{"formula": "Y2CoIrGa", "sg": "Imm2", "xc": "r2SCAN", "magnetic moment [μB per atom]": 0.20}
{"formula": "ZnScCrS4", "sg": "Imma", "xc": "r2SCAN", "magnetic moment [μB per atom]": 0.00}
{"formula": "BaSrCa4", "sg": "P2/m", "xc": "r2SCAN", "magnetic moment [μB per atom]": 0.00}
{"formula": "Ce4NbO10", "sg": "R-3m", "xc": "r2SCAN+U", "magnetic moment [μB per atom]": 0.07}
{"formula": "Ca2Ni9O13", "sg": "C2/m", "xc": "r2SCAN+U", "magnetic moment [μB per atom]": 0.42}
{"formula": "Ba2NpVO6", "sg": "C2/m", "xc": "r2SCAN+U", "magnetic moment [μB per atom]": 0.00}
{"formula": "Pd4Pt5Cu", "sg": "P4/mmm", "xc": "r2SCAN", "magnetic moment [μB per atom]": 0.23}
{"formula": "RbVCl2F", "sg": "P4/mmm", "xc": "r2SCAN+U", "magnetic moment [μB per atom]": 0.00}